Simulation summary

[r²SCAN+rVV10] clean (-111)-oriented slab of monoclinic HfO₂, ligand transfer O* + BBr3 → O-BBr2* + Br*, which hands Br to a top Hf atom (originally bonded to 6 O), surface area of 1.31 nm² per cell: Bader charge of the reacting Hf atom at the transition state = 2.69 e, Bader charge of the reacting O atom at the transition state = -1.56 e, Bader charge of the reacting B atom at the transition state = 1.97 e, Bader charge of the reacting Br atom at the transition state = -0.66 e
[r²SCAN on HSE06 geometries] InGaZnO₄ (IGZO) [P2/m], W atom occupying an In lattice site (WIn), Ga and Zn ordered in rows, charge +1, spin 1, on the In site with 6 O at a mean 2.19 Å, about C2h symmetry, nucleus: O with 1 Ga at 1.95 Å and 3 In at 2.20 to 2.24 Å, 3.99 Å from the atom with the most spin, mean of 2 alike (remark: sensitive to the k-mesh): quadrupole coupling eQVzz/h of ¹⁷O = -1.60 MHz, net spin on the atom (in its Voronoi cell) = 0.011 electrons
[DD-PBE0 on HSE06 geometries] zinc-blende GaAs [F-43m], Be on Ga's site next to a vacancy of As, charge +1, spin 1/2, about Cs symmetry, nucleus: Ga with 3 As at 2.45 to 2.46 Å, with the most spin (remark: this charge is never the stable one): net spin on the atom (in its Voronoi cell) = 0.373 electrons
[HSE06 + one-dimensional multiphonon theory] alpha-quartz silica, P–H defect pair (P_{Si}–Hᵢ), total magnetization (μB): 0 for q = 0, 1 for q = -1 (remark: one charge is never the lowest (negative U); one vibration describes it poorly; such values missed their lab check badly, and real capture can be far faster): direct multiphonon capture cross-section at 300 K (electron capture at charge 0) = 5.8e-24 cm², direct multiphonon capture cross-section at 450 K (electron capture at charge 0) = 3.2e-21 cm², direct multiphonon capture coefficient at 300 K (electron capture at charge 0) = 9.7e-17 cm³/s
[PBEsol on r²SCAN geometries] Ni₂Si (dinickel silicide) [Pnma], Mo dissolved, rich limits from the elemental reference phases or the onset of spontaneous vacancy formation, neglecting secondary compound phases (remark: the same calculation in r2SCAN missed its lab check): equilibrium activation energy of diffusion by Ni vacancies, from its most stable site (Ni-rich) = 2.92 eV, equilibrium activation energy of diffusion by Ni vacancies, from its most stable site (Si-rich) = 1.98 eV
[r²SCAN ΔSCF on r²SCAN+rVV10 geometries] hydroxylated (0001) slab of wurtzite ZnO (bridging OH: 5.6 nm⁻²), surface O atom (bonded to H and 2 Zn; 0.3 Å above the adsorbate-free surface's top heavy atom) beside intact adsorbed PH3, adsorbate coverage of 0.92 per nm² (remark: its lab check passed, but had no case like this; the slab has an unscreened polarization field; the slab's own field lowers the top's lines by roughly 0.2 eV against the substrate's; a bond of the surface opens): core-level O 1s binding energy (from the vacuum level of the adsorbate-free surface, calibrated to one measured line) = 534.47 eV, core-level O 1s binding-energy shift (relative to the substrate's own line) = 1.20 eV, initial-state part of the O 1s shift (relative to the substrate's own line) = 0.26 eV
[DLPNO-CCSD(T)/CBS//B3LYP-D4 plus ωB97M-V/SMD solvation] formation of H₂SO₄ and SiH(GeH₃)₂(OGeH₃) from S(O)₂(OH)(OOH) and SiH(GeH₃)₃ in aqueous solution, un-ionized molecules at 1 M in pure water, without explicit solvation (remark: checked against only a few measurements): Gibbs energy of reaction at 25 °C = -434.3 kJ/mol
[rev-vdW-DF2] MoF₆(g) + 7/2 SiH₂I₂(g) → MoSi₂(s) + 3/2 SiF₄(g) + 7 HI(g) (remark: this method missed its lab check, putting depositions too far uphill): electronic reaction energy = -3.43 eV, reaction free energy with each gas at 1 bar (200 °C) = -5.83 eV, reaction free energy with each gas at 1 bar (300 °C) = -6.27 eV, reaction free energy with each gas at 1 bar (400 °C) = -6.72 eV
[PBE0-D3(BJ)/SMD//B3LYP-D4 with no outer waters] aqueous conversion of [TaO(C2H3O2)2(OH)2(H2O)]⁻ (distorted octahedral, singlet, ligand bound by 2 carboxyl O) to [TaO(C2H3O2)2(OH)2]⁻ (pentagonal bipyramidal, singlet, ligand bound by 4 carboxyl O), balanced by liquid water; ligand, in any protonation state: acetate (remark: not checked against measurements): standard Gibbs energy change at 25 °C = 8.1 kJ/mol
[rev-vdW-DF2] one Ca atom on free-standing monolayer 1H-NbS2 with one S vacancy in the upper face, at the transition state for passing through: deformation energy of the sheet = 4.66 eV
[r2SCAN] tetragonal barium titanate, Rh atom occupying a Ba lattice site (RhBa) (remark: the perfect host is probably unstable at 0 K; the spin is unsure): unpaired electrons (charge +3) = 0.0, unpaired electrons (charge +2) = 1, unpaired electrons (charge +1) = 0.0, unpaired electrons (charge 0) = 1, unpaired electrons (charge -1) = 0.0, local moment on the Rh atom (charge +2, in its PAW sphere) = 0.64 μB
[harmonic transition-state theory on rev-vdW-DF2] surface step Al(N(CH₃)₂)3(a) → Al(N(CH₃)₂)2(a) + N(CH₃)₂(a) over the Al-terminated (100) surface of NiAl (remark: this method missed its lab check on barriers): log10 of the forward rate constant in s⁻¹ (200 °C) = 6.6, log10 of the forward rate constant in s⁻¹ (300 °C) = 7.8, log10 of the forward rate constant in s⁻¹ (400 °C) = 8.6, log10 of the backward rate constant in s⁻¹ (300 °C, per site at unit coverages) = 5.5, log10 of the reaction probability per collision from the gas (300 °C) = 0.0
[TASK] Al on Si's site with added H near the interface of nitrided SiO2 on the polar faces of 4H-SiC, 0.5 Å into the 4H-SiC from interface 1, the Si face, (0001), of 4H-SiC against nitrided SiO2 (remark: one site in one model; a metastable level in HSE06; its depth differs with its charge; the same calculation in HSE06 missed its lab check): transition level above valence band of 4H-SiC (0/-1) = 2.28 eV
[rev-vdW-DF2] MoO(acac)* → MoO* + acac* on Mo(321), acac: acetylacetonate (remark: this method missed its lab check): activation barrier from the adsorbed reactant = 0.67 eV
[HSE06 on r²SCAN+rVV10 geometries] polar orthorhombic (Pca21) HfO2 with Ho on 6.25% of the cation sites and compensating vacancies on 1.56% of the O sites, stress-free, one quasi-random Hf30Ho2O63 cell, lowest unconstrained path found for polarization reversal in 32 formula units (remark: not checked against measurements): switching barrier = 60.7 meV per formula unit
[HSE06] ordered Hf₀.₅Zr₀.₅O₂ [Cmmm], interstitial Ag atom (Agᵢ): distance from the Ag atom to its nearest neighbour, O (charge +3) = 1.94 Å, distance from the Ag atom to its nearest neighbour, O (charge +2) = 2.02 Å, distance from the Ag atom to its nearest neighbour, O (charge +1) = 2.17 Å, distance from the Ag atom to its nearest neighbour, O (charge -1) = 2.23 Å
[LDA on r²SCAN+rVV10 geometries] (001)-oriented polar orthorhombic Hf₀.₅Zr₀.₅O₂ (space group Pca2_1) between short-circuited nitrogen-terminated TiN(111) electrodes, 8 cation planes thick, ordered alloy, rock-salt TiN strained to fit the film, abrupt single-domain model, polarization counted from cubic fluorite, with 1/2 O added and 1/2 H added for each outermost cation at its top interface, at the top electrode (remark: the same calculation in r2SCAN+rVV10 missed its lab check; an electrode reconstructed; includes any change in the interface's bonding): change in the electron barrier on polarization switching (pointing away from the electrode minus toward it) = 0.83 eV
[r2SCAN] SiC (silicon carbide) [P6₃mc], 6H, tensile loading ∥ [10-10], uniaxial stress state: true tensile stress (at 15% tensile strain) = 51.6 GPa, true tensile stress (at 17.5% tensile strain) = 52.7 GPa, true tensile stress (at 18.8% tensile strain) = 51.5 GPa, true tensile stress (at 20% tensile strain) = 49.0 GPa
[r²SCAN+rVV10//rev-vdW-DF2] surface reaction RhCl(CO)₂(ads) → Rh(CO)₂(ads) + Cl(ads) on Al/Rh-terminated RhAl(110) initially covered with CH₃ at 5.9 per nm², in-plane cell area 1.01 nm² (remark: the same calculation in rev-vdW-DF2 missed its lab check on clean surfaces' barriers; it may split as it lands; no saddle, as the path falls straight to the products; the top lies below the separated reactants or products): energy of the proposed path's top above the adsorbed reactant = -0.15 eV
[r²SCAN + T-matrix and Boltzmann transport] zinc-blende ZnSe [F-43m], Si on Se's site, neutral, 2 unpaired electrons (remark: this method missed its lab check; leaves out scattering by the defect's spin or reorientation; rough, as its electronic state depends on the k-points): threshold defect concentration (lowering the lattice thermal conductivity at 300 K by 10%) = 4.4e+18 cm⁻³, threshold defect concentration (lowering the lattice thermal conductivity at 300 K by 50%) = 1e+20 cm⁻³
[HSE06-D3(BJ)//r²SCAN+rVV10] β-Si3N4(0001) with 6.0 F and 6.0 NH per nm², etch step (*N)2(*NH)SiF + HCl(g) → (*N)(*NH)SiClF + *NH (HCl breaking the Si-N back bond (to *N)), 1.50 nm² cell (remark: one edge is a state of the slab's back; the saddle covers only a later part of the step): calculated gap of the thin slab with its surface states (at the transition state) = 5.01 eV
[r²SCAN + T-matrix and Boltzmann transport] zinc-blende aluminum antimonide, C atom occupying an Al lattice site (CAl), charge state -1, free-carrier scattering neglected, defect concentration 1 × 10²⁰ cm⁻³ (remark: this method missed its lab check on dopants that give free carriers; the defect's scattering is probably a little low): lattice thermal conductivity at 300 K (free paths limited by boundaries to 20 nm) = 5.07 W/(m K), lattice thermal conductivity at 300 K (free paths limited by boundaries to 100 nm) = 11.5 W/(m K), lattice thermal conductivity at 300 K (free paths limited by boundaries to 1000 nm) = 21.4 W/(m K)
[r²SCAN+rVV10//rev-vdW-DF2] the reaction CH2CH(CH2)O* → CH2CH(CH)O* + H* on Ir(100) (remark: the same calculation in rev-vdW-DF2 missed its lab check): activation barrier from the adsorbed reactant = 0.64 eV
[HSE06 on r²SCAN geometries] a-InGaZnO (In:Ga:Zn = 3:1:1), O atom (bonded to 3 In; 3.83 Å from the defect) at an O vacancy (charge 0; the missing O was bonded to 4 In; nearest metals In at 1.8 Å, In at 1.9 Å, In at 2.3 Å, In at 2.8 Å and Zn at 3.8 Å) (remark: such values missed their lab check; a learned potential made the glass; the structure isn't a minimum in HSE06; includes a lasting rearrangement of the glass): quadrupole coupling C_Q of ¹⁷O = 5.43 MHz
[r2SCAN] wurtzite GaN [P63mc], Mg on Ga's site next to interstitial F, charge 0, Cs symmetry, local vibrational mode: the 5th highest of 6, in a phonon gap: share of the mode's kinetic energy (on the defect's Mg) = 0.38, share of the mode's kinetic energy (on a Ga 2.71 Å from the defect's Mg) = 0.08, share of the mode's kinetic energy (on a nearby Ga, the higher in share of 2 such) = 0.08, share of the mode's kinetic energy (on a nearby Ga, the lower in share of 2 such) = 0.08, share of the mode's kinetic energy (on a Ga 2.70 Å from the defect's Mg) = 0.07, share of the mode's kinetic energy (on an N 1.99 Å from the defect's Mg) = 0.06
[HSE06] β-gallium oxide, Ag atom occupying a Ga lattice site (AgGa), charge +1, spin 1/2, on the Ga site with 6 O at a mean 2.00 Å, about C1 symmetry, nucleus: O with 2 Ga at 1.85 to 1.95 Å and 1 Ag at 2.15 Å, with the most spin: isotropic ¹⁷O hyperfine coupling a = -66.3 MHz, axial ¹⁷O hyperfine coupling b (A∥ = a + 2b) = -57.1 MHz, quadrupole coupling eQVzz/h of ¹⁷O = 7.01 MHz, field-gradient asymmetry η = 0.69, net spin on the atom (in its Voronoi cell) = 0.348 electrons, net s spin on the atom (in its PAW sphere) = 0.010 electrons
[r2SCAN] Sn substituting for Si at the (131) twin boundary in C54 TiSi2, 2.74 solute atoms per nm², with a the shortest axis and c the longest: shortest Sn-Si distance = 2.60 Å, shortest Sn-Ti distance = 2.71 Å, Bader charge of the Sn solute = -0.14 e, expansion normal to the boundary, relative to the clean one = 0.22 Å
[r²SCAN+rVV10] In adatom on Al(111) (remark: this method missed its lab check on metal adatoms): adsorption energy from the free atom (negative if bound) = -2.408 eV
[HSE06-D3(BJ)//r²SCAN+rVV10 with a ωB97M-V cluster correction] Si(111):OH (one OH bound to each first-layer Si), etch step (*Si)3Si(OH) + H2O(g) + H2O(g) → (*Si)2Si(OH)2 + *SiH + H2O(g) (H2O breaking the Si-Si back bond, with a second H2O as the proton's relay), simulation cell of 1.15 nm² (remark: not checked against measurements; a better way to the gas may need less): desorption energy of the gaseous product = 0.73 eV
[PBEsol] periodic (110) heterostructure of alternating SrTiO₃ and CaTiO₃ perovskite layers, 3 and 1 cation planes in turn, stress-free, space group Pnc2 (remark: not checked against measurements): lowest zone-center optical phonon (80-atom cell, no LO-TO splitting) = 58 cm-1, highest zone-center optical phonon (80-atom cell, no LO-TO splitting) = 815 cm-1
[r²SCAN+rVV10 with HSE06 band edges] ordered GeSe₀.₂₅S₀.₇₅ [P-1], P atom occupying a S lattice site (PS), ordered compound, not a random alloy, Wyckoff site 2i, 3 × Ge at d_avg = 2.44 Å (remark: may be too deep; only probably shallow; this method missed its lab check): transition level above valence band (0/-1) = 0.07 eV, transition level below conduction band (0/-1) = 1.55 eV
[DD-PBE0 on HSE06 geometries] monoclinic zirconia [P2₁/c], Ta–H defect pair (Ta_{Zr}–Hᵢ), charge +1, spin 1/2, about C1 symmetry, nucleus: Zr with 7 O at 2.05 to 2.26 Å, 3.54 Å from the atom with the most spin (remark: not checked against measurements; this charge is never the stable one): quadrupole coupling eQVzz/h of ⁹¹Zr = -22.0 MHz